## tetragonal HfZr$_3$Au$_2$ in P4mm
r²SCAN results
total DOS at the Fermi energy calculated with SOC: 0.41 per eV per atom

## orthorhombic LaInSnGe in Pmmm
r²SCAN results
total DOS at the Fermi energy calculated with SOC: 0.47 per eV per atom

## VFeRhIr in I-4m2
r²SCAN results
total DOS at the Fermi energy calculated with SOC: 0.75 per eV per atom
cohesive energy with SOC: 5.59 eV/atom

## hexagonal Sc$_2$Fe$_3$Pt in P6$_3$/mmc
r²SCAN results
total DOS at the Fermi energy calculated with SOC: 0.61 per eV per atom
cohesive energy with SOC: 4.98 eV/atom

## TaCoRuIr in Pmmm
r²SCAN results
total DOS at the Fermi energy calculated with SOC: 0.66 per eV per atom
cohesive energy with SOC: 6.54 eV/atom

## Pd5Bi in C2/m
r²SCAN results
total DOS at the Fermi energy calculated with SOC: 0.47 per eV per atom

## Hf3Co2Ga4 in P-6
r²SCAN results
total DOS at the Fermi energy calculated with SOC: 0.36 per eV per atom

## rhombohedral Sc$_3$HfZr$_4$N$_8$ in R$\bar{3}$m
r²SCAN results
total DOS at the Fermi energy calculated with SOC: 0.24 per eV per atom
cohesive energy with SOC: 6.98 eV/atom

## Sc3Pt2Zn in P-3m1
r²SCAN results
total DOS at the Fermi energy calculated with SOC: 0.58 per eV per atom
cohesive energy with SOC: 5.00 eV/atom

## orthorhombic BaIr$_2$Ga$_3$ in Cmcm
r²SCAN results
total DOS at the Fermi energy calculated with SOC: 0.42 per eV per atom

## Ta3Pt2N in P4132
r²SCAN results
total DOS at the Fermi energy calculated with SOC: 0.51 per eV per atom
cohesive energy with SOC: 7.16 eV/atom

## orthorhombic Pd$_3$PtSn in Pnma
r²SCAN results
total DOS at the Fermi energy calculated with SOC: 0.39 per eV per atom

## orthorhombic Hf$_3$Co$_2$Ga$_3$ in Cmcm
r²SCAN results
total DOS at the Fermi energy calculated with SOC: 0.53 per eV per atom

## tetragonal HfZr$_4$Zn in P4/mmm
r²SCAN results
total DOS at the Fermi energy calculated with SOC: 1.38 per eV per atom
cohesive energy with SOC: 5.03 eV/atom

## Sc2AuSi in Amm2
r²SCAN results
total DOS at the Fermi energy calculated with SOC: 0.32 per eV per atom

## Li2BiMnS4 in P2/m
r²SCAN results
total DOS at the Fermi energy calculated with SOC: 0.35 per eV per atom